* Ag3Ge [I4/mmm]: r²SCAN mass density 9.44 g/cc, E_compound − E_competing phases 145 meV/atom, cohesive energy (E_coh) 2.97 eV/atom, DOS at E_F 0.29 per eV per atom